Calculated properties

Crystal, Symmetry, Theory, Remark, Result
RbMgAgTe2, I-4m2, mBEEF, -, energy of formation -0.9 eV/atom
tetragonal WRuIr₂, P4/mmm, PBEsol, -, elastic constant C13 250.5 GPa; elastic constant C33 616.2 GPa; elastic constant C44 288.2 GPa; Drude plasma energy (mean over directions) 5.763 eV; Drude plasma energy (in the basal plane) 5.571 eV; Drude plasma energy (along c) 6.131 eV
LaTiNO2, I212121, TM, -, energy of formation -2.8 eV/atom
tetragonal Sr₂PtAu, P4/mmm, PET-OMat-S (machine-learned potential), -, lowest optical phonon at the zone centre (negative if imaginary) 54.94 cm⁻¹
orthorhombic ZrTiPdPtSi₂, I2₁2₁2₁, HSE06, -, density 7.801 g/cm³; mean distance to the nearest neighbour 2.557 Å; lattice constant a 5.956 Å; lattice constant b 5.957 Å; lattice constant c 11.92 Å; mean distance from Pt to its 8 nearest neighbours 2.583 Å
cubic VFe₃Se₄, P-43m, PET-OMat-S (machine-learned potential), without LO-TO splitting, top optical phonon 297 cm-1
KHCl2, R-3m, PBEsol, -, calculated band gap 5.5 eV
trigonal GaB₂NP₂, P3m1, PBEsol+D4+SOC, -, volume 11 Å³/atom